DFT results

* hexagonal MoRu7 [P-6m2, No. 187]: PBEsol average volume per atom 13.6 Å³ per atom
* tetragonal BeGeSb2 [I-42d, No. 122]: HSE06 enthalpy of formation -0.02 eV atom⁻¹
* Ga4AlAs5 [I-4]: PET-OMAD-S (machine-learned potential) K_0 64 GPa
* tetragonal ZrTiTa2Nb4Ge4 [I4mm, No. 107]: AM05 (remark: doubtful: it includes the strain energy of another functional's geometry) energy of mixing ΔE_mix (reference states: TiTaNb2Ge2 and ZrTaNb2Ge2, both in space group P4mm) 5.370 meV/atom
* monoclinic LiTa2NbO8 [Cm, No. 8]: PBEsol average volume per atom 13.3 Å³ per atom
* LaAg2GeSi [I4mm], +2.4% biaxial strain in the (001) plane: HSE06 theoretical bandgap 0.00 eV
* tetragonal HfV2 [I4/mmm, No. 139]: PBEsol in-plane ρλ product 6.567 10⁻¹⁶ Ω m², ρ_0λ along c 11.83 10⁻¹⁶ Ω m²
* tetragonal AgGaTe2 [I-42d, No. 122], -2.25% uniaxial strain along [110]: r²SCAN (remark: without LO-TO splitting) top zone-centre optical mode 203 cm⁻¹